Calculated properties

According to HSE06, InAl2P2Sb (space group I-4m2) has a calculated smallest valence-to-conduction band gap at the same k-point of 1.634 eV. At the rev-vdW-DF2 level, a slab model of the (110) surface of ScPtGaAl (~12 Å thick, indexed on the ordered crystal's axes) shows a work function Φ of 3.53 eV. According to SOGGA, neutral antisite aluminum on the scandium sublattice in ScAu₄Zn₂Al (space group R-3m) (simulation box of 32 atoms) has a DOS within ~0.4 eV of EF of 0.342 states/eV per atom. At the HISS level, La₂Rh₂Pd(100) surface (space group P4/mbm) (11.0 Å thin film) shows a DOS within ~0.2 eV of EF of 0.350 states/eV per atom. At the HSE06 level, ZrNi₂Ge₃ (space group I4/mmm) (remark: doubtful: it includes the strain energy of another functional's geometry) shows a heat of formation of -0.54 eV per atom. According to r²SCAN, the neutral oxygen interstitial in MnPtNi₂ (space group P4/mmm) (simulation box of 32 atoms) has a DOS within ~0.4 eV of EF of 0.617 states/eV per atom and a spin polarisation near the Fermi level of -25.02 %. According to HSE06, a neutral vacancy on the aluminum sublattice in Ti₂Cu₃Al (space group P6₃/mmc) (simulation box of 36 atoms) (remark: doubtful) has a net μ_spin per cell of 21.24 Bohr magnetons. At the r²SCAN level, Zn substituting for Cu in La2AuCu2 (space group P4/mbm) (1 in 12) shows a substitution energy of -0.05 eV. According to GGA-PBEsol, an indium dopant on a gallium site (12-fold site) in IrGa₂ (space group P-62m) (1 of 18 replaced) has a substitution energy of 0.97 eV. At the mBJ level, α-BiFeO₃ shows a largest local spin magnetic moment μ_spin of 4.002 Bohr magnetons. In the lab, it shows an ordered moment of 3.8 μB (for Fe, approximate). At the HSE12s level, Cs₂RbI₃ (space group Immm) shows a conduction-band effective mass of 0.36 m0. At the r²SCAN level, GdNi₄As₂(001) surface (space group P4₂/mnm) (9.3 Å thin film) shows a DOS within ~0.2 eV of EF of 0.797 states/eV per atom, a spin polarisation near the Fermi level of -16.09 % and a largest local spin magnetic moment μ_spin of 7.083 Bohr magnetons. According to HSE06, the (110) surface of CsCl-type LaTl (space group Pm-3m) (5.5 Å film) has a work function Φ of 3.00 eV. At the HSE06+D3(BJ) level, a sheet of Zr2PS2 (space group R-3m) (2 layers) shows a work function Φ of 5.54 eV. According to PET-OMat-S (machine-learned potential), ScCoNiGe2 (space group I-4m2) (remark: without LO-TO splitting) has a highest Γ-point phonon frequency of 292 1/cm. According to SG4, a nanosheet of TaMo₄S₁₀ (space group Cm) (2 layers thick) has a calculated electronic band gap of 0.00 eV. According to HSE12s, a neutral vacancy on the calcium sublattice (20-fold site) in Ca₃Ag₂Zn₇ (space group C2/m) (simulation box of 36 atoms) has a DOS within ~0.4 eV of EF of 0.387 states/eV per atom. At the N12-SX level, Be₂Pb₂PAs₃ (space group C2) shows a calculated electronic band gap of 0.55 eV. At the MS1 level, NaScAg2Cl6 (space group R3) shows a calculated largest eigenvalue gap in the neighborhood of the Fermi level of 3.317 eV and a calculated gap between the highest occupied and lowest unoccupied levels of 3.317 eV. According to rMS-RPBEl, a neutral Mo-on-Ta antisite (site 2 of 2) in Ta4Mo3 (space group R-3m) (28-atom cell) has a DOS within ~0.4 eV of EF of 0.727 states/eV per atom. At the GGA-PBEsol level, Rb₂NiSb₂(100) surface (space group Cmcm) (14.7 Å thin film) shows an ionization potential of 2.69 eV. At the HSE06 level, CaAg₆Al₆ (space group C2/m) shows a DOS within ~0.4 eV of EF of 0.246 states/eV per atom. At the LDA level, a nanosheet of In₃Ga₃STe₅ (remark: doubtful) shows an ionization potential of 5.36 eV. According to r²SCAN, MgCdZnSe₃(10-10) surface (space group P6₃mc) (7.2 Å thin film) has a surface energy of 0.36 J/m^2.